Within DFT-PBEsol, ZnGaAl [P3m1] is found to have a net moment of 0.00 μB/atom. Al4BaGeTe8 [C2, No. 5] was studied in DFT (r2SCAN), where its net moment equals 0.00 μB/atom. YScO2(O2) [Cm] was studied in r2SCAN+rVV10, where its net moment equals 0.00 μB/atom. Within r2SCAN+rVV10, Al9O14NF2 [P1, No. 1] is found to have a net moment of 0.00 μB/atom. CoVZr2 [Pnma, No. 62] was studied in DFT (r2SCAN), where its net moment equals 0.00 μB/atom. Sn2Nb4TaTi [P-4m2, No. 115] was studied in DFT (r2SCAN), where its net moment equals 0.00 μB/atom. TeSe3 [P3_121, No. 152] was studied in DFT (r2SCAN), where its net moment equals 0.00 μB/atom. Sn2Ag2Ba [I4/mmm, No. 139] was studied in DFT (r2SCAN), where its net moment equals 0.00 μB/atom. wurtzite germanium carbide [P6_3mc, No. 186] was studied in hybrid DFT (HSE06), where its net moment equals 0.00 μB/atom. SnLi2Se2Cl2 [P-3m1, No. 164] was studied in DFT (r2SCAN), where its net moment equals 0.00 μB/atom. Al2SiB2 [Pnma] was studied in DFT (r2SCAN), where its net moment equals 0.00 μB/atom. Within DFT (r2SCAN), Cu3Mn [P6_3/mmc, No. 194] is found to have a net moment of 0.00 μB/atom. RhBiS [P2_13, No. 198] was studied in r2SCAN+rVV10, where its net moment equals 0.00 μB/atom. Within r2SCAN+rVV10, SnPtSe [R3, No. 146] is found to have a net moment of 0.00 μB/atom. Ga6ON5 [R3m] was studied in DFT (r2SCAN), where its net moment equals 0.00 μB/atom. Within r2SCAN+rVV10, Tl2ICl [I-4m2, No. 119] is found to have a net moment of 0.00 μB/atom. Within DFT (r2SCAN), AlGePN4 [I2_12_12_1, No. 24] is found to have a net moment of 0.00 μB/atom. ZnBe2Te3 [I-4m2] was studied in r2SCAN+rVV10, where its net moment equals 0.00 μB/atom. BiBaSe3 [P2_12_12_1, No. 19] was studied in r2SCANh, where its net moment equals 0.00 μB/atom. Within DFT (r2SCAN), HgNbO2 [P-6m2] (remark: the magnetic order is undecided) is found to have a net moment of 0.06 μB/atom. GdMn2O5 [Pbam] was studied in DFT (r2SCAN), where its net moment equals 0.00 μB/atom. Zr3B3N [P-3m1, No. 164] was studied in DFT (r2SCAN) (remark: the magnetic order is undecided), where its net moment equals 0.05 μB/atom. BiRhTi [F-43m, No. 216] was studied in DFT (r2SCAN), where its net moment equals 0.00 μB/atom. ditungsten boride (W2B) [P4_2/mnm, No. 136] was studied in DFT (r2SCAN), where its net moment equals 0.00 μB/atom.